Simulation summary

IrZrTe4 in P2/m by DFT-LDA (remark: doubtful: it includes the strain energy of another functional's geometry) -> formation energy -0.5 eV/atom
CaClI in C2/m, monoclinic by HSE06+D3(BJ) (remark: doubtful: it includes the strain energy of another functional's geometry) -> formation energy -2.4 eV/atom
SrAuBi in P-6m2, hexagonal by GGA-PBEsol -> formation energy -0.7 eV/atom
AuHg5 in P2_1/m, monoclinic by GGA-PBEsol -> formation energy 0.0 eV/atom
Sr4In2C in I4_1/amd, tetragonal by MS-PBEl (remark: doubtful: it includes the strain energy of another functional's geometry) -> formation energy 0.0 eV/atom
Mg4In3Cd in P4/mmm, tetragonal by MS1 -> formation energy -0.2 eV/atom
CoNi2Ge4 in R-3m, rhombohedral by GAM -> formation energy 0.0 eV/atom
Mg2TiAl in P4/mmm by MACE-MPA-0 (machine-learned potential) -> formation energy -0.1 eV/atom